α-cristobalite SiO2(101) slab bearing 4.9 single silanols (≡Si-OH) per square nanometer of surface, gain peak (mostly the O-H stretch of weakly hydrogen-bonded OH bonded to Si; the lower in wavenumber of 2 such) in the infrared difference spectrum (after less before, reacting groups only, field normal to the surface, 20 cm-1 line width) of the step O-MoCl4* + BEt3 → O-MoEtCl3* + BEt2Cl (earlier: MoCl5 binds at O-H and loses Cl as HCl), slab model with a cell area of 1.6 nm²; r2SCAN+rVV10 (remark: such values missed their lab check in r2SCAN+rVV10; the product may have lower forms); harmonic wavenumber: 3721 cm-1
β-Si3N4(0001) with 6.0 OH and 6.0 NH per nm², band of the bend of NH bonded to two Si (mixed with the antisymmetric Si-N stretch of NH bonded to two Si; one mode per cell) at the reacting site after the step O-H* + Hf(NMe2)4 → O-Hf(NMe2)3* + HNMe2, 1.5 nm² cell; r2SCAN+rVV10 (remark: such values missed their lab check in r2SCAN+rVV10; the product may have lower forms); harmonic wavenumber: 1170 cm-1; harmonic wavenumber with D in place of H: 1030 cm-1
OH/H-terminated AlN(10-10) (one OH on each surface Al, one H on each surface N), band of the bend of OH bonded to Al (2 modes per cell) at the reacting site after the step O-H* + HfCl4 → O-HfCl3* + HCl, slab model with a cell area of 0.9 nm²; GGA-PBEsol (remark: the product may have lower forms); harmonic wavenumber (intensity-weighted mean): 691 cm-1
hydroxylated α-Al2O3(0001) (15.3 bridging OH/nm²), band of the symmetric Si-Cl stretch of Cl bonded to Si (mixed with the motion of the slab's own bonds; one mode per cell) at the reacting site after the step O-H* + SiCl4 → O-SiCl3* + HCl, slab model with a cell area of 1.4 nm²; r2SCAN+rVV10 (remark: such values missed their lab check in r2SCAN+rVV10; the product may have lower forms; less sure, as it couples to atoms that were held); harmonic wavenumber: 440 cm-1; harmonic wavenumber with D in place of H: 445 cm-1